First-principles data

1. K2AgAs (Cmcm), Cs substituting for K, 1 in 16: HSE06@PBE computed width of the largest electronic gap close to E_F 1.668 eV, computed energy separation between the highest filled and lowest empty states 1.668 eV
2. Cu₂NI(100) slab (No. 5), 9.4 Å thick film: PET-OMAD-S (machine-learned potential) surface energy γ 0.38 J m⁻²